Calculated properties

According to optB88-vdW on rev-vdW-DF2 geometries, an ordered monolayer of the carboxylic acid C19H38O2 (R-COOH → RCOO* + ½ H2, R = octadecyl) on pristine (110) face of RuAl (molecular coverage 3.99 nm⁻², 1 per periodic cell) (remark: this kind of calculation missed its lab check; r2SCAN+rVV10's magnetism here may be an artefact; such changes were mostly too negative; noisy by about 0.05 eV) has a ΔWF upon coating of -1.40 eV.
According to harmonic transition-state theory on rev-vdW-DF2, CH₃OH* dissociation into CH₃* and OH* on O-precovered Mo(110) (8.0 O/nm²) (surface cell area 1.12 nm²) (remark: this method missed its lab check on clean surfaces' barriers; any barrier to entering the layer is left out) has a log10 of the reactive sticking coefficient at 300 °C, neglecting site blocking by the layer of -4.5.
At the RPBE + transition-state theory with a kT/h prefactor level, a threefold-coordinated Si atom (two Si neighbors, one O neighbor, one dangling bond) near the substrate interface in Si(001)/SiO₂/HfO₂ model 2 (0.5 Å into the Si from interface 1, the upper (001) face of Si against SiO2, total charge 0, reaction: Si• + HF → Si-F + H) (remark: one path at one site in one model; the released atom ends up bonded, not free; not checked against measurements) shows a log10(k_reverse [s⁻¹]) at 125 °C, incl. ZPE of -20.2 and a log10(k_reverse [s⁻¹]) at 400 °C, incl. ZPE of -6.4.
According to rev-vdW-DF2, the band of the O-H stretch of OH bonded to Ga (2 modes per cell) at the reacting site before the step O-H* + O-AlCl2* → (O)2AlCl* + HCl (earlier: AlCl3 monomer binds at O-H and loses Cl as HCl) on amorphous InGaZnO₄ with 6.9 OH/nm² (cell area 1.2 nm²) (remark: one small patch, and a learned potential made the glass; other bonds also changed, which the equation doesn't show) has a mean length of the bonds involved in the stretch of 0.973 Å.
At the HSE06 level, a tin atom occupying a gallium lattice site neighboring a zinc atom occupying a gallium lattice site (Sn(Ga)–Zn(Ga)) in beta-Ga₂O₃ (charge +1, spin 1/2, on the Ga site with 4 O at a mean 1.84 Å and the Ga site with 6 O at a mean 2.00 Å, about Cs symmetry, nucleus: Zn with 4 O at 1.87 to 2.02 Å, part of the defect, 2.02 Å from the atom with the most spin) (remark: the isotropic part lacks core polarization) shows a ⁶⁷Zn HFC tensor eigenvalue of least magnitude of -14.3 MHz, a ⁶⁷Zn principal hyperfine coupling constant (intermediate in magnitude) of -22.8 MHz and a ⁶⁷Zn HFC tensor eigenvalue of greatest magnitude of -24.8 MHz.
At the harmonic transition-state theory on rev-vdW-DF2 level, the reaction Ni(tmeda)Cl2* + H* → Ni(tmeda)Cl* + HCl* on Al-terminated Ni2Al3(10-11) (tmeda: tetramethylethylenediamine) (remark: this method missed its lab check on barriers; the path may rise further; only an estimate, as no saddle converged) shows a log10 of the forward rate constant in site⁻¹ s⁻¹ at 200 °C and unit coverages of -17.2, a log10 of the forward rate constant in site⁻¹ s⁻¹ at 300 °C and unit coverages of -11.6, a log10 of the forward rate constant in site⁻¹ s⁻¹ at 400 °C and unit coverages of -7.7 and a lg(k_rev/s⁻¹) at 300 °C, site-normalised, unit coverages of 1.2.
According to HSE06, a nickel atom occupying a zirconium lattice site (Ni(Zr)) in monoclinic ZrO₂ (space group P2₁/c) (charge +1, spin 1/2, about C1 symmetry, nucleus: O with 1 Ni at 1.87 Å and 3 Zr at 2.19 to 2.32 Å, 3.8 Å from the atom with the most spin) (remark: a lower, rearranged state exists) has a ¹⁷O Fermi contact term of 5.77 MHz, a ¹⁷O dipolar hyperfine coupling T (A∥ = a_iso + 2T) of 2.12 MHz, an e²qQ/h for ¹⁷O of -7.53 MHz, a η of 0.13, a spin density integrated over the atom's Voronoi cell of -0.013 electrons and a Ns↑ − Ns↓ in the atom's PAW sphere of -0.001 electrons.
According to r²SCAN, an H atom (neighbours Zn at 1.82 Å (which has 4 O), In at 1.96 Å (5 O); nearest O at 2.61 and 2.70 Å) at interstitial H (charge -1; as H on metal; nearest metals Zn at 1.8 Å, In at 2.0 Å, Zn at 2.8 Å, Zn at 3.0 Å and In at 3.0 Å) in amorphous In-Zn mixed oxide with a molar In-to-Zn ratio of 1:2 (remark: such values missed their lab check, which had only other elements; a learned potential made the glass; usually not the lowest form at this charge) has a NQCC C_Q for ²H of 0.046 MHz and a quadrupole asymmetry parameter η of 0.15.
At the r²SCAN level, BP (space group F4̄3m) (sheared along [1̄1̄2] on (111), cell otherwise free to relax) shows a relative change in shear-plane spacing at 21% shear strain of 2.2 %, a relative change in shear-plane spacing at 24.5% shear strain of 2.9 %, a relative change in shear-plane spacing at 26.2% shear strain of 3.4 %, a relative change in shear-plane spacing at 28% shear strain of 3.7 % and a relative change in shear-plane spacing at 31.5% shear strain of 5.3 %.
According to r2SCAN on r2SCAN+rVV10 geometries, a Ta atom (bonded to 5 Cl, and to O of the surface) of intact adsorbed TaCl5 on clean monoclinic HfO₂(001) slab (adsorbed at a surface density of 0.95 × 10¹⁴ per cm²) (remark: the surface is metastable, as it has a lower form; at best metastable, as a reacted form is lower) has a ground-state q_Bader(Ta) of 2.59 e, a Ta Bader charge (core-hole state, incl. hole charge) of 2.29 e and a Bader electrons gained by the adsorbate upon core-hole creation (overestimates the charge transfer) of 0.49.
According to CCSD(T)//ωB97X-D3(BJ), the gas-phase dissociative ionization e⁻ + PdCp(allyl) → Pd(allyl) + Cp⁺ + 2 e⁻ (remark: not checked against measurements) has a 0 K thermochemical limit for the reaction of 11.92 eV.
At the HSE06 (partly with r2SCAN force constants) + T-matrix and Boltzmann transport level, Si on In's site in wurtzite InN (space group P63mc) (charge +1, no free-carrier scattering, 1e20 defects/cm³, averaged over directions) (remark: the same calculation in r2SCAN missed its lab check on dopants that give free carriers) shows a lattice thermal conductivity at 300 K with defect scattering from the mass difference only of 78.7 W/mK.
At the r2SCAN with HSE06 band edges level, a rhenium atom occupying a silicon lattice site (Re(Si)) in ZrSiO₄ (space group I4₁/amd) (remark: spin-orbit coupling matters here, and is left out; less sure for a partly filled d or f shell; the host's gap may be too narrow) shows a trap level Et − Ev (2+/3+) of 1.60 eV, a trap depth Ec − Et (2+/3+) of 4.85 eV, a trap level Et − Ev (+/2+) of 2.47 eV, a trap depth Ec − Et (+/2+) of 3.98 eV, a trap level Et − Ev (0/+) of 3.80 eV and a trap depth Ec − Et (0/+) of 2.65 eV.
According to r2SCAN ΔSCF on r2SCAN+rVV10 geometries, a surface O atom (bonded to 5 La; 3.4 Å below the adsorbate-free surface's top heavy atom) beside the adsorbed product of the step O-H* + O-AlMe2* → (O)2AlMe* + CH4 (earlier: AlMe3 monomer binds at O-H and loses Me as CH4) on hydroxylated (0001) slab of hexagonal La₂O₃ (OH coverage: 10.0 nm⁻²) (adsorbed at a surface density of 0.83 × 10¹⁴ per cm²) (remark: its lab check passed, but had no case like this; one of several forms of this termination; the surface is metastable, as it has a lower form; the substrate's O line converged slowly; the product may have lower forms) has an initial-state contribution to the substrate-referenced oxygen 1s binding-energy shift of -0.29 eV.
According to r2SCAN on HSE06 geometries, a carbon atom occupying an oxygen lattice site neighboring a silicon atom occupying an aluminum lattice site (C(O)–Si(Al)) in sapphire (Al₂O₃) (charge +1, spin 1, about C1 symmetry, nucleus: O with 4 Al at 1.86 to 1.99 Å, 2.68 Å from the atom with the most spin) has an e²qQ/h for ¹⁷O of 2.07 MHz and a spin density integrated over the atom's Voronoi cell of 0.043 electrons.
According to a mean-field microkinetic model on optB88-vdW//rev-vdW-DF2 (worse than guessing on published processes), thermal atomic layer deposition of MoSi₂ on the Si-terminated (101̄1) surface of hexagonal MoSi₂ using sequential MoOCl₄, SiH₄ and H₂ pulses (doses: 10 Pa for 2 s then 100 Pa for 10 s then 100 Pa for 10 s, with 5 s purges) (remark: this model missed its lab check; some by-products' volatility is assumed; saturation is unsure, as dense layers rebuild the surface; self-limited growth; the amount may depend on the film's assumed reach) has a net growth per cycle of molybdenum at a deposition temperature of 400 °C of 1.2 atoms/nm² and a net growth per cycle of silicon at a deposition temperature of 400 °C of 2.3 atoms/nm².